At the hybrid DFT (HSE06) level, Mg2HgZnS4 [I-42m] shows a calculated E<sub>gap</sub> of 2.79 eV.
At the DFT (r2SCAN) level, orthorhombic Lu-Mn compound LuMn<sub>2</sub> [Cmcm, no. 63] shows a modulus of elasticity in shear of 52 GPa and a Young's modulus of elasticity of 122 GPa.
At the hybrid DFT (HSE06) level, rhombohedral SbSiTe3 [R-3] shows a formation enthalpy of -0.15 eV atom⁻¹.
At the DFT (r2SCAN) level, CsLa2CuSe4 [Cmcm] shows a κ<sub>ph</sub>,a (300 K, r2SCAN BTE) of 2.15 W/mK, a lattice thermal cond. κ<sub>latt</sub> ∥ b (T = 300 K, r2SCAN, Boltzmann eq.) of 1.30 W/mK, a c-axis lattice thermal conductivity at room temperature from the Boltzmann transport equation with r2SCAN of 1.49 W/mK, a mean free path above which phonons carry half of the heat at room temperature (Boltzmann transport, r²SCAN) of 28.3 nm, a direction-averaged phonon thermal conductivity of the isotopically pure crystal at room temperature from the Boltzmann transport equation with r2SCAN of 1.65 W/mK and a relative weight of four-phonon processes in the scattering of heat-conducting phonons at room temperature (r2SCAN Boltzmann transport) of 11.1 %.
At the hybrid DFT (HSE06) level, monoclinic cadmium aluminum oxide CdAl<sub>4</sub>O<sub>7</sub> [C2/c, no. 15] shows a calculated smallest direct band-gap energy E<sub>g</sub>,dir of 4.92 eV.
At the r2SCAN+rVV10 level, zinc-blende cadmium sulfide [F-43m, no. 216] shows a density of 4.79 g/cm3, an energy relative to competing phases of -393 meV/atom and a cohesion energy of 2.99 eV atom⁻¹. Experimentally, CdS (F-43m) has a density of 4.82 g/cm³ (cubic). Experimentally, CdS (P63mc) has a cohesive energy of 131.6 kcal/mol.
At the DFT (r2SCAN) level, monoclinic BaMg<sub>3</sub>GeN<sub>4</sub> [Cm, no. 8] shows a formation enthalpy of -0.80 eV atom⁻¹.
According to ensemble Monte Carlo (on r2SCAN's valleys corrected by HSE06), trigonal BaCa<sub>2</sub>MgSi<sub>2</sub>O<sub>8</sub> [P-3, no. 147] has a mean electron velocity over the first 50 nm of travel (E = 300 kV/cm) of 1.07 10⁷ cm/s and an electron drift velocity v<sub>d</sub> at E = 300 kV/cm of 1.09 10⁷ cm/s.
At the DFT (r2SCAN) level, Pt3Cu4Zn [Pmmm] shows a formation enthalpy of -0.27 eV atom⁻¹.
According to r2SCAN0, cubic lanthanum indium oxide La<sub>3</sub>In<sub>5</sub>O<sub>12</sub> [Ia-3d, no. 230] has an ε(0) of 13.8.
At the r2SCAN+rVV10 level, the (11-20) surface of gamma-indium monoselenide [R3m, no. 160] shows an E<sub>surf</sub> of 0.76 J/m².
At the the RPA on a second structure type (on r2SCAN's orbitals) level, rock-salt ScBi [Fm-3m] (type: NiAs) shows a relative energy ΔE of the NiAs structure type (RPA) of -33 meV/atom.